First-principles data

[PBEsol] Ba2RuAlO6 (Fm-3m) (remark: not the ground state): E_f = -2.4 eV/atom
[r2SCAN] YZr2Au (#99): E_f = -0.4 eV/atom
[PBEsol+DMFT] LiFeSn2O6 (#146) (remark: not the ground state): largest lasting magnetic moment of any d shell in the paramagnetic regime = 4.733 μ_B, maximum instantaneous local moment of a d shell = 4.758 μ_B
[PET-OMat-S (machine-learned potential)] GaAl3PBi3 (#8): E_f = 0.0 eV/atom
[r2SCAN] ordered Cd0.5Zn1.5GeO4 (#166): V/N = 11 Å³ per atom
[LDA+U] CsAuZnTe2 (#67): V/N = 32 Å³ per atom
[r2SCAN] HfLiZn (#187): V/N = 17 Å³ per atom
[PET-OMat-S (machine-learned potential)] CaIn2Se4 (#227): VRH shear modulus G = 8.10 GPa, Young's modulus E in the Hill approximation = 22.97 GPa, second-order elastic constant C11 = 48.43 GPa, second-order elastic constant C12 = 44.98 GPa, second-order elastic constant C44 = 19.50 GPa, νH = 0.417